Task: estimate the GGA-PBEsol result for neutral Mg on the Si site in a sheet of MgSnSi₂O₆ (supercell of 30 atoms) (remark: doubtful).
Answer: ionization potential 4.55 eV

Task: estimate the GGA-PBEsol result for neutral Sn on the Zn site in monoclinic BaSnZnSb₂ (Cc, monoclinic) (supercell of 30 atoms).
Answer: density of electronic states g(E) within roughly 0.4 eV on either side of the Fermi level 0.301 states/eV per atom

Q: What does GGA-PBEsol give for the (010) surface of monoclinic Mn₂Al₃Si₂ (Cm, monoclinic) (thickness t = 4.5 Å) (remark: doubtful)?
A: The max. atomic spin moment ms is 2.528 μB.

Task: estimate the rev-vdW-DF2 result for Pd7CuP2 (Fmmm).
Answer: density of electronic states g(E) within roughly 0.4 eV on either side of the Fermi level 0.484 states/eV per atom

Task: estimate the HSE result for the (110) surface of tetragonal TaFe₄Al₃ (P4/mmm, tetragonal) (thickness t = 8.3 Å) (remark: doubtful: it includes the strain energy of another functional's geometry).
Answer: surface formation energy 1.24 J/m²

Task: estimate the PBEsol+U result for vanadium incorporated on the Bi sublattice in hexagonal Bi₂Si₃O₉ (P6₃/m, hexagonal) (sublattice concentration 1/4) (remark: doubtful).
Answer: calculated widest DOS gap near the Fermi level EF 1.692 eV

Q: What does HSE give for the (010) surface of orthorhombic Rb₂CuTaSe₄ (Fddd, orthorhombic) (thickness t = 6.9 Å)?
A: The calculated energy gap is 2.77 eV.

Q: What does SG4 give for CaMgS2 (Cmcm)?
A: The average electron effective mass is 0.56 m₀.